DFT results

r²SCAN gives the point defect Co(Rh) in Rh₂Mn₃Se₈ in C2/m (1 in 4) (remark: not the ground state) a substitutional energy of 0.50 eV.
r²SCAN predicts that the point defect Ge(Al) in AlZnMg₆ in P6̄m2 (1 in 6) has a substitutional energy of -0.31 eV.
HSE06 gives the point defect Hg(Zn) in InZnLaMg in F4̄3m (1 in 8) a substitutional energy of -0.44 eV.
PBEsol predicts that Cd substituting for Ca in CaMg2Au2 in I4/mmm (1 in 5) has a substitutional energy of 1.70 eV.
r2SCAN+SOC gives the point defect Cl(Te) in Y₄As₃Te in P6₃/mmc (1 in 6) (remark: doubtful: it includes the strain energy of another functional's geometry) a substitutional energy of 0.22 eV.
MS1 gives the point defect Zn(Ni) in Sn₂CuNiPd₄ in Pmmm (1 in 4) (remark: doubtful: it includes the strain energy of another functional's geometry) a substitutional energy of 0.19 eV.
r2SCAN+SOC gives Hf substituting for Ta (10-fold site) in Ta2Ni3 in P4/nmm (1 in 16) (remark: doubtful: it includes the strain energy of another functional's geometry) a substitutional energy of -0.38 eV.
PBEsol predicts that the point defect Pt(Zn) in LiNbO3-type TiZnO₃ (1 in 8) has a substitutional energy of 3.98 eV.
PET-OMat-S (machine-learned potential) gives the point defect Mn(Rh) in Al₂GaPdRh₂Hf₃ in Cm (1 in 6) a substitutional energy of 1.58 eV.
MACE-MPA-0 (machine-learned potential) predicts that the point defect Rh(Ru) in Sn₂Ru in I4/mcm (1 in 8) has a substitutional energy of -0.83 eV.
r²SCAN predicts that the point defect In(Sb) in A15 V₃Sb (1 in 8) has a substitutional energy of 1.49 eV.
r2SCAN+D3(BJ)-ATM predicts that the point defect Ba(Ra) in OsYRa₂O₆ in Fm3̄m (1 in 8) (remark: not the ground state) has a substitutional energy of -0.34 eV.
PET-MAD-S 1.6 (machine-learned potential) gives the point defect Ga(Al) (site 5 of 5) in Al₅Ni₃PtCo in P4mm (1 in 20) a substitutional energy of 0.60 eV.
PBEsol gives the point defect Si(Al) in AlInZr₂ in I4/mmm (1 in 8) a substitutional energy of -0.05 eV.
HSE06 predicts that the point defect Mo(Fe) in FeSc₃C₃ in Cmcm (1 in 4) (remark: doubtful) has a substitutional energy of -1.05 eV.
LDA gives Pd substituting for Ni in Ni2GaSi in P4/mmm (1 in 16) (remark: doubtful: it includes the strain energy of another functional's geometry) a substitutional energy of 0.28 eV.
HSE06 predicts that the point defect Au(Pt) in Sn₄PdPt in P4/mmm (1 in 4) has a substitutional energy of 1.44 eV.
GAM predicts that the point defect La(Nb) in δ′-NbN in P6₃/mmc (1 in 18) (remark: doubtful: it includes the strain energy of another functional's geometry) has a substitutional energy of 1.96 eV.
PBEsol predicts that the point defect Hf(Y) in Al₂Ni₆Y₃ in Im3̄m (1 in 12) has a substitutional energy of 0.03 eV.
HSE06 gives the point defect N(S) (next to 1 Cu and 3 Ti) in CrTi₃Cu₂S₈ in R3̄m (1 in 16) (remark: not the ground state) a substitutional energy of 0.75 eV.
PBEsol predicts that the point defect Nb(Ti) in Pt₆TiMg in P4/mmm (1 in 4) has a substitutional energy of 0.66 eV.
HSE06 predicts that the point defect Sb(Pd) in L12 Cu₃Pd (1 in 8) has a substitutional energy of 0.37 eV.
BEEF-vdW predicts that Cd substituting for Cu in La8CoCu2 in C2/m (1 in 6) (remark: doubtful: it includes the strain energy of another functional's geometry) has a substitutional energy of 0.10 eV.
r2SCAN+rVV10 predicts that the point defect Ag(Pt) in ZnPt₄La in F4̄3m (1 in 16) has a substitutional energy of 0.94 eV.
PET-MAD-S 1.6 (machine-learned potential) gives the point defect Mo(Zr) (8-fold site) in Pt₃Zr₅ in P6₃/mcm (1 in 20) a substitutional energy of 0.42 eV.
mBEEF gives the point defect Pb(Pt) in alpha-Pt₂Si (1 in 16) (remark: doubtful: it includes the strain energy of another functional's geometry) a substitutional energy of 4.49 eV.
r2SCAN+D3(BJ) predicts that a vanadium-for-tungsten substitution (site 2 of 2) in MoWS₃Se in P6̄m2 (1 in 6) has a substitutional energy of -0.18 eV.
MACE-MPA-0 (machine-learned potential) gives the point defect Hg(Ag) in AgKF₆ in R3̄m (1 in 4) a substitutional energy of 0.63 eV.
HSE06 gives the point defect S(N) (site 2 of 4) in In₃N₂P in P1 (1 in 16) (remark: doubtful) a substitutional energy of -1.52 eV.
optB88-vdW gives the point defect Ga(B) in PtB in R3̄m (1 in 14) (remark: doubtful: it includes the strain energy of another functional's geometry) a substitutional energy of 0.58 eV.
MACE-MPA-0 (machine-learned potential) gives the point defect Zn(Cu) in CuNi₃ in C2/m (1 in 9) a substitutional energy of -0.48 eV.
mBEEF gives Po substituting for Te in a sheet of Ti2TeSe6 (1 in 5) (remark: doubtful: it includes the strain energy of another functional's geometry) a substitutional energy of -0.08 eV.